DFT results

* coherent periodic TiO₂/SnO₂ multilayer in the anatase structure with (100)-oriented layers, 2 and 2 cation planes in turn, stress-free, space group Pmna, the ideal anatase cell's axes: DFT-LDA (remark: the same calculation in PBEsol on the r2SCAN+rVV10 structure missed its lab check) optical permittivity along a 5.03, optical permittivity along b 4.98, optical permittivity along c 5.05
* perovskite BaTiO₃ with 4 K for Ba and 4 Nb for Ti per 8 formula units, disorder modeled by one SQS, zero external stress, Cc space group, a ≤ b ≤ c in pseudocubic notation: GGA-PBEsol (remark: the same calculation in PBEsol on the r2SCAN+rVV10 structure missed its lab check) optical permittivity along a 5.90, optical permittivity along b 5.76, optical permittivity along c 5.76